With r2SCAN+rVV10, we obtain for Ag3NbSe4 [P-43m] an Ag 4d orbital occupancy per atom of 9.7, a normalized first moment of the occupied Ag 4d projected density of states about the VBM of -3.96 eV, a Nb 4d orbital occupancy per atom of 4.1, a normalized first moment of the occupied Nb 4d projected density of states about the VBM of -2.99 eV, a Se 4p orbital occupancy per atom of 4.6 and a normalized first moment of the occupied Se 4p projected density of states about the VBM of -2.86 eV.

Calculations on AgBC4N4 [P-43m] with r²SCAN yield a N 2p orbital occupancy per atom of 3.6 and a normalized first moment of the occupied N 2p projected density of states about the VBM of -3.51 eV.

Calculations on Ba2Ni5Si4 [C2/m] with r²SCAN yield a Ba 5p orbital occupancy per atom of 6.0, a centroid of the occupied Ba 5p PDOS (EF = 0) of -13.67 eV, a Ni 3d orbital occupancy per atom of 8.9, a centroid of the occupied Ni 3d PDOS (EF = 0) of -2.30 eV, a Si 3p orbital occupancy per atom of 3.3 and a centroid of the occupied Si 3p PDOS (EF = 0) of -3.24 eV.

Calculations on LaAgOS [Pcca] with r²SCAN yield an O 2p orbital occupancy per atom of 4.7, a normalized first moment of the occupied O 2p projected density of states about the VBM of -2.42 eV, a S 3p orbital occupancy per atom of 4.8 and a normalized first moment of the occupied S 3p projected density of states about the VBM of -2.03 eV.